First-principles data

| Formula | System | Theory | Remark | Result |
|---|---|---|---|---|
| InGaZnO$_{4}$ in a low-density amorphous state at 5.53 g/cm³ | Ga atom (bonded to 4 O; 2.93 Å from the defect) at interstitial H (charge -1; as a hydroxyl; nearest metals Zn at 2.3 Å, In at 2.6 Å, Zn at 2.9 Å, In at 2.9 Å and Ga at 2.9 Å) | r²SCAN | not checked against measurements; a learned potential made the glass; metals trap two of the electrons, and in HSE06 such forms are almost never as stable as charge +1; without the cell's charged background, about 0.2 eV higher per unit of positive charge; with the core hole its sign may differ | initial-state Ga 1s binding-energy shift (relative to its element's mean in the defect-free film) 0.18 eV; initial-state Ga 1s binding-energy shift (relative to the same atom without the defect) -0.07 eV |
| free-standing Hf$_{0.5}$Zr$_{0.5}$O$_{2}$ slab (parent phase: polar orthorhombic Pca21, orientation: (001), cation layers: 6) | after uptake of 2 NH$_{3}$ on each of the two surfaces of a 26 Å² cell, polar axis [001], Hf and Zr occupying alternate planes, face polarity assigned from the original cut | r2SCAN+rVV10 | not checked against measurements; the film left that phase as it relaxed, and what it became depends on the search; rough, as the bare film leaves this phase | energy change from the bare film (per NH3 taken up, negative if favorable) -1.022 eV |
| Mo(CO)5* → Mo(CO)4* + CO* on Mo(111) | - | rev-vdW-DF2 | - | Mo-C distance in the transition state (breaking bond) 2.75 Å; magnitude of the transition state's imaginary frequency (rigid slab) 68 cm-1; net Bader charge on the adsorbate in the transition state -2.92 e; zero-point correction to the forward barrier 0.03 eV |
| gas-phase bond fission of ScCl$_{2}$Br yielding ScClBr + Cl | - | B2GP-PLYP-D3(BJ)//ωB97X-D3(BJ) | not checked against measurements | bond dissociation energy at 0 K 5.27 eV |